ZnSiN2 in R3m, -1.5% biaxial strain in the (10-10) plane by PET-OMAD-S (machine-learned potential) -> V/N 10 Å^3/atom
Na6SiO in P-6m2 by SevenNet-l3i5 (machine-learned potential) -> lowest zone-center optical phonon frequency (negative if imaginary) -206.3 cm⁻¹
Al2 Ga1 In1 Se3 Te1, sheet by DFT (LDA) -> lattice parameter along the a axis 3.836 Å, b lattice parameter 6.649 Å, nearest-neighbor distance averaged over all atoms 2.472 Å, thickness d from the bottommost to the topmost atom 5.107 Å, distance from gallium to the closest atom in its first coordination shell 2.490 Å, maximum first-shell Ga–neighbour separation r_max 2.634 Å
AlB5N5As in Cm by PET-OMat-S+D3(BJ) (machine-learned potential) -> lowest zone-center optical phonon frequency (negative if imaginary) 36.33 cm⁻¹
Co1 Si1 Ti1 in P-62m, ε_biax = -1.2% in the (11-20) plane by DFT (PBE) -> V/N 13 Å^3/atom
In3 O6 Sc1 in R3 by r2SCANh -> calculated minimum direct band gap 3.874 eV
Ti3ZrNb2N6 in P3m1, at 4 GPa by DFT (r2SCAN) -> ΔV/V -1.310 %
Hf1 O8 Ti1 V2 in Imm2, ε_biax = -0.8% in the (001) plane by LAK -> DOS near EF (about ±0.4 eV) 0.295 states/eV per atom, spin polarization near EF 99.98 %, max. atomic spin moment ms 1.078 μ_B